Calculated properties

[HSE06] Sr2NiCuP2 in #187: density of states within about 0.4 eV of the Fermi level = 0.210 states/eV per atom